Simulation summary

Crystal & Symmetry & System & Functional & Result \\
\hline
CuSe$_{2}$ & Pnnm, orthorhombic & - & r²SCAN & near-Fermi-level density of states (DOS, window half-width ≈ 0.4 eV) 0.482 states/eV per atom \\
beta1-NiZn & P4/mmm, tetragonal & Fe-on-Ni substitution (FeNi), 12.5% Fe & PBEsol & near-Fermi-level density of states (DOS, window half-width ≈ 0.4 eV) 0.507 states/eV per atom; DOS spin polarization near E$_{F}$ -29.43 %; total spin moment m$_{s}$ of the cell 1.801 μB; largest local spin magnetic moment μ$_{spin}$ 2.090 μB \\
Mg$_{2}$CdAs$_{2}$ & P$\bar{4}$m2, tetragonal & - & PBE & near-Fermi-level density of states (DOS, window half-width ≈ 0.4 eV) 0.166 states/eV per atom; polycrystalline shear modulus in the Voigt-Reuss-Hill approximation 25.45 GPa; Young's modulus (Voigt–Reuss–Hill average) 66.27 GPa; elastic stiffness coefficient c$_{11}$ 96.99 GPa; elastic stiffness coefficient c$_{12}$ 33.19 GPa; elastic stiffness coefficient c$_{13}$ 35.47 GPa \\
Co$_{7}$Cu$_{3}$ & Amm2, orthorhombic & - & PBE & near-Fermi-level density of states (DOS, window half-width ≈ 0.4 eV) 0.881 states/eV per atom; DOS spin polarization near E$_{F}$ -58.67 %; largest local spin magnetic moment μ$_{spin}$ 1.620 μB \\
Sc$_{6}$In$_{2}$CN & Fm$\bar{3}$m, cubic & - & PBE & near-Fermi-level density of states (DOS, window half-width ≈ 0.4 eV) 0.346 states/eV per atom; polycrystalline shear modulus in the Voigt-Reuss-Hill approximation 82.27 GPa; Young's modulus (Voigt–Reuss–Hill average) 194.5 GPa; maximum phonon frequency at Γ (simulation cell) 505.9 cm⁻¹; mixing enthalpy with respect to Pm$\bar{3}$m Sc$_{3}$InN and Pm$\bar{3}$m Sc$_{3}$InC -8.939 meV atom⁻¹ \\
Ti$_{5}$SnN$_{6}$ & C2/m, monoclinic & neutral N vacancy (VN) (next to 2 Sn and 4 Ti), 24-atom cell & PBE & near-Fermi-level density of states (DOS, window half-width ≈ 0.4 eV) 0.469 states/eV per atom \\
AlB2-type NbB$_{2}$ & - & Ti-on-Nb substitution (TiNb), 1 in 8 & LDA & near-Fermi-level density of states (DOS, window half-width ≈ 0.4 eV) 0.324 states/eV per atom \\
ZrCuSi$_{2}$ & P4/nmm, tetragonal & - & PBEsol & near-Fermi-level density of states (DOS, window half-width ≈ 0.4 eV) 0.391 states/eV per atom \\
RuNi$_{3}$Si$_{8}$ & Cmmm, orthorhombic & - & LDA & near-Fermi-level density of states (DOS, window half-width ≈ 0.4 eV) 0.253 states/eV per atom \\
Ba$_{2}$TiTaO$_{6}$ & Cmmm, orthorhombic & F-on-O substitution (FO) (next to 2 Ti), 1 in 18 & PBE & near-Fermi-level density of states (DOS, window half-width ≈ 0.4 eV) 0.250 states/eV per atom \\
MgLu$_{2}$ & R32, rhombohedral & - & PBEsol & near-Fermi-level density of states (DOS, window half-width ≈ 0.4 eV) 1.250 states/eV per atom \\
Ta$_{3}$WMo$_{2}$ & Amm2, orthorhombic & neutral Ta vacancy (VTa) (next to 4 Mo, 8 Ta and 2 W), 24-atom cell & r2SCAN+SOC & near-Fermi-level density of states (DOS, window half-width ≈ 0.4 eV) 0.748 states/eV per atom \\
PdNiGe & P4/nmm, tetragonal & - & PW91 & near-Fermi-level density of states (DOS, window half-width ≈ 0.4 eV) 0.207 states/eV per atom \\
rock-salt NbC & - & N-on-C substitution (NC), 6.25% N & r²SCAN & near-Fermi-level density of states (DOS, window half-width ≈ 0.4 eV) 0.340 states/eV per atom \\
BeTa$_{2}$ & I4/mcm, tetragonal & neutral Be vacancy (VBe), 24-atom cell & PBE & near-Fermi-level density of states (DOS, window half-width ≈ 0.4 eV) 0.785 states/eV per atom \\
HfTi4N5 & R-3m & S substituting for N (site 3 of 3), 20% S & PBE & near-Fermi-level density of states (DOS, window half-width ≈ 0.4 eV) 0.507 states/eV per atom \\